Calculated properties

Within r2SCAN, Ba3Zn2Ge4 (space group C2/m, no. 12) is found to have an atomic volume of 27.5 Å³/atom.

Within SevenNet-l3i5+D3(BJ) (machine-learned potential), SrB2SnS6 (space group P-1, no. 2) is found to have an atomic volume of 22.2 Å³/atom.